Simulation summary

clean (100)-oriented TiN surface, reaction Ru(chd)(CO)3 → Ru(chd)(CO)2* + CO* (Ru(chd)(CO)3 = tricarbonyl(1,3-cyclohexadiene)ruthenium) at a full inhibitor layer of 3-hexyne (bound by hexyne → C6H9* + ½ H2; 2.8 per nm²), less one molecule per cell,, 1.78 nm² supercell, gas pressure 10 Pa
functional: transition-state theory on rev-vdW-DF2//r2SCAN+rVV10
remark: not checked against measurements; from a constrained structure, not a true saddle; the product can fall back, so it assumes a further step that takes 1 s; with estimated vibrations
log10 of the site-normalised net rate (s⁻¹) at 150 °C, parallel reactions not considered: -17.2
log10 of the site-normalised net rate (s⁻¹) at 250 °C, parallel reactions not considered: -16.8
log10 of the site-normalised net rate (s⁻¹) at 350 °C, parallel reactions not considered: -16.6

pristine W(110), reaction LaCp3 → C15H14La* + H* (by C-H scission; LaCp3 = tris(cyclopentadienyl)lanthanum) at a full inhibitor layer of aniline (bound by aniline → C6H6N* + ½ H2; 2.7 per nm²), less one molecule per cell,, 1.48 nm² supercell, gas pressure 10 Pa
functional: transition-state theory on optB88-vdW//r2SCAN+rVV10
remark: not checked against measurements; with estimated vibrations
log10 of the site-normalised net rate (s⁻¹) at 150 °C, parallel reactions not considered: 4.1
log10 of the site-normalised net rate (s⁻¹) at 250 °C, parallel reactions not considered: 4.1
log10 of the site-normalised net rate (s⁻¹) at 350 °C, parallel reactions not considered: 4.1

amorphous HfO2 film surface with an areal OH density of 6.7/nm², reaction Ru(acac)3 → Ru(acac)2* + acac* (Ru(acac)3 = tris(acetylacetonato)ruthenium), 2.39 nm² supercell, gas pressure 10 Pa
functional: transition-state theory on optB88-vdW//r2SCAN+rVV10
remark: r2SCAN+rVV10 missed its lab check on sticking probabilities; a higher saddle may lie on the way; a lower path may exist; one patch of a glass that a learned potential made; the product can fall back, so it assumes a further step that takes 1 s; the saddle covers only part of the step; with estimated vibrations
log10 of the site-normalised net rate (s⁻¹) at 150 °C, parallel reactions not considered: -9.6
log10 of the site-normalised net rate (s⁻¹) at 250 °C, parallel reactions not considered: -9.1
log10 of the site-normalised net rate (s⁻¹) at 350 °C, parallel reactions not considered: -10.5
log10 of the site-normalised net rate (s⁻¹) at 450 °C, parallel reactions not considered: -11.4

methylated a-SiO2 representing SiOCH, with surface densities of 2.8 nm⁻² for Si-CH3 and 1.4 nm⁻² for OH, reaction CoCp(CO)2 → Co(C5H5)(CO)* + CO (CoCp(CO)2 = dicarbonyl(cyclopentadienyl)cobalt) at a full inhibitor layer of acetic acid (bound by AcOH + OH* → C2H3O2* + H2O; 0.7 per nm²), 1.45 nm² supercell, gas pressure 10 Pa
functional: transition-state theory on rev-vdW-DF2//r2SCAN+rVV10
remark: not checked against measurements; one patch of a glass that a learned potential made; the slab may have a lower form; with estimated vibrations
log10 of the site-normalised net rate (s⁻¹) at 150 °C, parallel reactions not considered: -20.0
log10 of the site-normalised net rate (s⁻¹) at 250 °C, parallel reactions not considered: -16.3
log10 of the site-normalised net rate (s⁻¹) at 350 °C, parallel reactions not considered: -13.8

wurtzite CoO(0001) with 5.7 bridging OH per nm² (a model of cobalt's native oxide), reaction O-H* + RuCpEt(CO)2 → O-RuEt(CO)2* + CpH (RuCpEt(CO)2 = dicarbonyl(cyclopentadienyl)(ethyl)ruthenium), 1.40 nm² cell, gas at 10 Pa
functional: transition-state theory on rev-vdW-DF2//r2SCAN+rVV10
remark: this method missed its lab check on sticking probabilities; this method nearly closes the oxide's gap
log10 of the site-normalised net rate (s⁻¹) at 150 °C, parallel reactions not considered: -8.1
log10 of the site-normalised net rate (s⁻¹) at 250 °C, parallel reactions not considered: -6.9
log10 of the site-normalised net rate (s⁻¹) at 350 °C, parallel reactions not considered: -6.1
log10 of the site-normalised net rate (s⁻¹) at 450 °C, parallel reactions not considered: -5.5

pristine Ru(0001), reaction [C2H3O2]* + Ru(acac)2(CO)2 → [C2H3O2]Ru(acac)2(CO)* + CO (Ru(acac)2(CO)2 = bis(acetylacetonato)dicarbonylruthenium) at a full inhibitor layer of acetic acid (bound by AcOH → C2H3O2* + ½ H2; 7.6 per nm²), 1.57 nm² supercell, gas pressure 10 Pa
functional: transition-state theory on optB88-vdW//r2SCAN+rVV10
remark: not checked against measurements; a higher saddle may lie on the way; from a constrained structure, not a true saddle; with estimated vibrations
log10 of the site-normalised net rate (s⁻¹) at 150 °C, parallel reactions not considered: -26.1
log10 of the site-normalised net rate (s⁻¹) at 250 °C, parallel reactions not considered: -21.8
log10 of the site-normalised net rate (s⁻¹) at 350 °C, parallel reactions not considered: -18.8

pristine Mo(110), reaction Mo(CO)6 → Mo(CO)5* + CO* at a full inhibitor layer of 3-hexyne (bound by hexyne → C6H9* + ½ H2; 3.3 per nm²), 1.54 nm² supercell, gas pressure 10 Pa
functional: transition-state theory on r2SCAN+rVV10
remark: not checked against measurements; an unconfirmed saddle; with estimated vibrations
log10 of the site-normalised net rate (s⁻¹) at 150 °C, parallel reactions not considered: -17.5
log10 of the site-normalised net rate (s⁻¹) at 250 °C, parallel reactions not considered: -14.9
log10 of the site-normalised net rate (s⁻¹) at 350 °C, parallel reactions not considered: -13.0

hydroxylated rutile SnO2(110), with 4.7 terminal OH and 4.7 bridging OH per nm², reaction O-H* + HfCl4 → O-HfCl3* + HCl, 1.29 nm² cell, gas at 10 Pa
functional: transition-state theory on optB88-vdW//r2SCAN+rVV10
remark: r2SCAN+rVV10 missed its lab check on sticking probabilities; sensitive to the slab's thickness
log10 of the site-normalised net rate (s⁻¹) at 150 °C, parallel reactions not considered: 3.4
log10 of the site-normalised net rate (s⁻¹) at 250 °C, parallel reactions not considered: 4.1
log10 of the site-normalised net rate (s⁻¹) at 350 °C, parallel reactions not considered: 4.1
log10 of the site-normalised net rate (s⁻¹) at 450 °C, parallel reactions not considered: 4.0

pristine Cu(111), reaction HfCp(OMe)3 → Hf(C5H5)(OMe)2* + OMe* (HfCp(OMe)3 = (cyclopentadienyl)trimethoxohafnium) at a full inhibitor layer of butanethiol (bound by BuSH → C4H9S* + ½ H2; 6.1 per nm²), 1.48 nm² supercell, gas pressure 10 Pa
functional: transition-state theory on rev-vdW-DF2//r2SCAN+rVV10
remark: not checked against measurements; a surface atom is drawn up, over an unknown barrier; from a constrained structure, not a true saddle; the final products' energy is unknown; with estimated vibrations
log10 of the site-normalised net rate (s⁻¹) at 150 °C, parallel reactions not considered: -47.8
log10 of the site-normalised net rate (s⁻¹) at 250 °C, parallel reactions not considered: -39.4
log10 of the site-normalised net rate (s⁻¹) at 350 °C, parallel reactions not considered: -33.7

amorphous Al2O3 with 7.2 OH per nm², reaction [C2H5O]* + Mo(NtBu)2(NMe2)2 → NMe2* + [C2H5O]Mo(NtBu)2(NMe2) (Mo(NtBu)2(NMe2)2 = bis(tert-butylimido)bis(dimethylamido)molybdenum) at a full inhibitor layer of ethanol (bound by EtOH + OH* → C2H5O* + H2O; 5.4 per nm²), less one molecule per cell,, 1.11 nm² cell, gas at 10 Pa
functional: transition-state theory on rev-vdW-DF2//r2SCAN+rVV10
remark: not checked against measurements; crowded by its periodic images; from a constrained structure, not a true saddle; in the adsorbed product the ligand only bridges to the surface; one patch of a glass that a learned potential made; the constraint may raise the top; the slab has a lower form; with estimated vibrations
log10 of the site-normalised net rate (s⁻¹) at 150 °C, parallel reactions not considered: -19.0
log10 of the site-normalised net rate (s⁻¹) at 250 °C, parallel reactions not considered: -16.5
log10 of the site-normalised net rate (s⁻¹) at 350 °C, parallel reactions not considered: -14.7

(0001)-oriented wurtzite ZnO with a hydroxyl-terminated surface carrying 5.6 bridged OH groups/nm², reaction O-H* + Hf(NMe2)4 → O-Hf(NMe2)3* + HNMe2 (Hf(NMe2)4 = tetrakis(dimethylamido)hafnium) at a full inhibitor layer of (dimethylamino)trimethylsilane (bound by SiMe3(NMe2) + H* → SiC3H9* + C2H7N; 2.8 per nm²), 1.44 nm² supercell, gas pressure 10 Pa
functional: transition-state theory on r2SCAN+rVV10
remark: not checked against measurements; the polar slab has an unscreened field; with estimated vibrations
log10 of the site-normalised net rate (s⁻¹) at 150 °C, parallel reactions not considered: -35.5
log10 of the site-normalised net rate (s⁻¹) at 250 °C, parallel reactions not considered: -30.1
log10 of the site-normalised net rate (s⁻¹) at 350 °C, parallel reactions not considered: -26.5

amorphous Ta2O5 film surface with an areal OH density of 4.7/nm², reaction O-H* + Mo(MeCp)(CO)2(NO) → O-Mo(CO)2(NO)* + MeCpH (Mo(MeCp)(CO)2(NO) = dicarbonyl(methylcyclopentadienyl)(nitrosyl)molybdenum), 1.27 nm² supercell, gas pressure 10 Pa
functional: transition-state theory on r2SCAN+rVV10
remark: this method missed its lab check on sticking probabilities; an upper limit; one patch of a glass that a learned potential made; the slab has a lower form
log10 of the site-normalised net rate (s⁻¹) at 150 °C, parallel reactions not considered: -0.9
log10 of the site-normalised net rate (s⁻¹) at 250 °C, parallel reactions not considered: -1.0
log10 of the site-normalised net rate (s⁻¹) at 350 °C, parallel reactions not considered: -1.1
log10 of the site-normalised net rate (s⁻¹) at 450 °C, parallel reactions not considered: -1.2

a-WO3 surface (4.1 OH nm⁻²) representing the native oxide of tungsten, reaction [C2H5O]* + MoCl5 → Cl* + [C2H5O]MoCl4 at a full inhibitor layer of ethanol (bound by EtOH + OH* → C2H5O* + H2O; 3.4 per nm²), less one molecule per cell,, 1.46 nm² supercell, gas pressure 10 Pa
functional: transition-state theory on r2SCAN+rVV10
remark: not checked against measurements; a higher saddle may lie on the way; a lower path may exist; an unconfirmed saddle; one patch of a glass that a learned potential made; with estimated vibrations
log10 of the site-normalised net rate (s⁻¹) at 250 °C, parallel reactions not considered: -9.5
log10 of the site-normalised net rate (s⁻¹) at 400 °C, parallel reactions not considered: -7.6
log10 of the site-normalised net rate (s⁻¹) at 550 °C, parallel reactions not considered: -6.3

β-Si3N4(0001) with 6.0 Si-H and 6.0 NH per nm², reaction N-H* + Ru(dmbd)(CO)3 → N-Ru(CO)3(dmbd·H)* (Ru(dmbd)(CO)3 = tricarbonyl(2,3-dimethylbutadiene)ruthenium), 1.50 nm² cell, gas at 10 Pa
functional: transition-state theory on r2SCAN+rVV10
remark: this method missed its lab check on sticking probabilities; a lower path may exist; with estimated vibrations
log10 of the site-normalised net rate (s⁻¹) at 150 °C, parallel reactions not considered: -31.8
log10 of the site-normalised net rate (s⁻¹) at 250 °C, parallel reactions not considered: -25.9
log10 of the site-normalised net rate (s⁻¹) at 350 °C, parallel reactions not considered: -21.9
log10 of the site-normalised net rate (s⁻¹) at 450 °C, parallel reactions not considered: -18.9

H-terminated Si0.5Ge0.5(100)-(2×1) (one H per dimer atom), reaction MoOCl4 → MoOCl3* + Cl* (opening one of the surface's Si-Ge bonds), 1.22 nm² supercell, gas pressure 10 Pa
functional: transition-state theory on r2SCAN+rVV10
remark: this method missed its lab check on sticking probabilities; a lower path may exist; a spin crossing wasn't calculated; a structure isn't fully relaxed; an electron probably moves on adsorption; its electronic state is in doubt; one random arrangement of the alloy; other bonds change too; the product can fall back, so it assumes a further step that takes 1 s; with estimated vibrations
log10 of the site-normalised net rate (s⁻¹) at 150 °C, parallel reactions not considered: -5.5
log10 of the site-normalised net rate (s⁻¹) at 250 °C, parallel reactions not considered: -7.1
log10 of the site-normalised net rate (s⁻¹) at 350 °C, parallel reactions not considered: -8.2
log10 of the site-normalised net rate (s⁻¹) at 450 °C, parallel reactions not considered: -8.9